Q: What does GGA-PBEsol give for PdCo3GeSi3 [Pm] (same cell size and shape as Pt3PdGeSi3)?
A: The N(E) within ~0.2 eV of EF is 0.511 states/eV per atom.

Q: What does HSEsol give for RuHfSr2O6 [C2/m]?
A: The maximum site-projected spin moment is 1.208 Bohr magnetons.

Q: What does LDA give for SnNaHBr2 [P4/mmm] (remark: doubtful: it includes the strain energy of another functional's geometry)?
A: The ΔEf is -0.8 eV per atom.

Task: estimate the GGA-PBEsol result for Mn2SeSO8 [Amm2] (AFM stacking of FM (100) layers).
Answer: volume per atom 13 A^3/atom

Task: estimate the GGA-PBE result for ordered Hf0.5Ti0.5O2 [Pmmm] ((001) biaxial strain, ε = +1%).
Answer: computed direct band gap 1.839 eV

Task: estimate the GGA-PBEsol result for Al2GaAs3 [Imm2] (at 6 gigapascals).
Answer: total (electronic + ionic) dielectric constant 12

Task: estimate the WC result for Co2Ta [Fd-3m].
Answer: DOS at EF 1.580 states/eV per atom, DOS spin polarization near EF -9.10 % and maximum site-projected spin moment 0.169 Bohr magnetons

Q: What does PET-OMAD-S (machine-learned potential) give for TiZr3Hf3N7 [I4mm]?
A: The volume per atom is 11 A^3/atom.

Q: What does GGA-PBE give for Pt3TeSSe4 [Cm]?
A: The N(E) within ~0.2 eV of EF is 0.256 states/eV per atom.

Task: estimate the SevenNet-l3i5 (machine-learned potential) result for ordered GaP0.2As0.8 [R3m].
Answer: volume per atom 23 A^3/atom

Q: What does MACE-MPA-0 (machine-learned potential) give for IrWO4 [Pmmm] (under uniaxial strain of +0.5% in the [100] direction) (remark: doubtful: it relaxed to a cell whose proportions differ from the given one's by over 8%)?
A: The volume per atom is 12 A^3/atom.

Task: estimate the PET-OMAD-S (machine-learned potential) result for Mg3S2Te [P3m1].
Answer: ΔEf -1.2 eV per atom

Q: What does rigid-ion Morse (force field) give for pyrochlore scandium pyrogermanate ((111) biaxial strain, ε = +1.6%)?
A: The volume per atom is 11 A^3/atom.

Task: estimate the r²SCAN+rVV10 result for Hf4CN3 [Pm-3m] (+1% biaxial strain in the (001) plane, other dimensions held).
Answer: N(E) within ~0.2 eV of EF 0.263 states/eV per atom

Task: estimate the revTPSS result for TaHfSi3Ge [Cm] (remark: doubtful: it includes the strain energy of another functional's geometry).
Answer: ΔEf -0.5 eV per atom

Task: estimate the HSEsol result for ordered InP0.5As0.5 [P-4m2].
Answer: computed direct band gap 0.538 eV

Task: estimate the GGA-PBEsol result for PbAl2ZrO6 [R32].
Answer: D_calc 7.137 g/cm³, mean nearest-neighbour distance 1.971 Å, cell length a 5.296 Å, c 12.88 Å and mean bond length between the Pb site and its 12 nearest neighbours 2.674 Å

Q: What does PET-MAD-S 1.6 (machine-learned potential) give for TiTa2Nb2Ru5 [P4/mmm]?
A: The K0 is 180 GPa.

Q: What does GGA-PBE give for La2Y2Lu2O9 [P3m1] (+2.4% uniaxial strain along [0001])?
A: The elastic strain energy is 2.879 meV per atom and the tension-positive uniaxial stress is 2.667 GPa.

Q: What does LDA give for Zn3SeTe2 [I-4m2] (under uniaxial strain of +1.2% in the [001] direction)?
A: The electron effective mass m* is 0.07 m₀.

Q: What does GGA-PBEsol give for Mg2ZnN2 [I4/mmm]?
A: The VRH shear modulus G is 59.79 GPa, the VRH-averaged elastic modulus E is 153.5 GPa, the elastic stiffness coefficient c11 is 247.8 GPa, the elastic stiffness coefficient c12 is 20.27 GPa and the elastic stiffness coefficient c13 is 47.02 GPa.

Q: What does PET-OMat-S (machine-learned potential) give for ordered NiGe0.5Si0.5 [Pmc2_1]?
A: The volume per atom is 13 A^3/atom.

Q: What does GGA-PBE give for MnAu2 [I4/mmm] (at 10 GPa)?
A: The volume per atom is 16 A^3/atom.

Q: What does GGA-PBEsol give for AuNiMn2Sb2 [R3m]?
A: The D_calc is 8.954 g/cm³, the mean nearest-neighbour distance is 2.551 Å, the cell length a is 4.283 Å, the c is 21.34 Å and the mean bond length between the Au site and its 8 nearest neighbours is 2.716 Å.